At the ωB97M-V//ωB97X-D3(BJ) level, the reactant complex of the gas-phase protolysis Ti(N(CH3)2)3Cp + HCOOH → Ti(N(CH3)2)3(HCOO) + CpH (singlet state) (remark: not checked against measurements) shows an enthalpy at 298 K relative to the separated reactants of -48.5 kJ/mol.
At the PW6B95-D3(BJ)//ωB97X-D3(BJ) level, the initial complex formed between Hf(CH3O)(OH)3 and H2O in the gas phase before protolytic cleavage to Hf(OH)4 and CH3OH (singlet state) (remark: not checked against measurements) shows an enthalpy at 298 K relative to the separated reactants of -44.4 kJ/mol.
At the PW6B95-D3(BJ)//ωB97X-D3(BJ) level, the reactant complex (RC) for the ligand-exchange reaction TaBr5 + SiH(CH3)3 → TaHBr4 + SiBr(CH3)3 in the gas phase (singlet state) (remark: not checked against measurements) shows an enthalpy at 298 K relative to the separated reactants of -54.9 kJ/mol.
At the ωB97M-V//ωB97X-D3(BJ) level, the product complex for the gas-phase ligand-exchange reaction RhF6 + TiCl4 → RhClF5 + TiCl3F (quartet spin state) (remark: not checked against measurements) shows an enthalpy at 298 K relative to the separated reactants of -226.2 kJ/mol.